DFT results

formula & system & theory & remark & Bader charge of Hf (ground state) [e] & Bader charge of Hf (with the core hole, counting its charge) [e] & adsorbate's gain of Bader electrons with the core hole (which overstates the charge transfer) \\
\hline
hydroxylated (001) face of monoclinic-phase HfO2 bearing 7.6 bridging OH groups per square nanometer & Hf atom (in C6H18HfN3; bonded to 3 N, and to 3 O of the surface) of the adsorbed product of the step O-H* + Hf(NMe2)4 → O-Hf(NMe2)3* + HNMe2, surface coverage 0.95 nm⁻² & r2SCAN on r2SCAN+rVV10 geometries & the product may have lower forms & 2.51 & 2.56 & 0.30 \\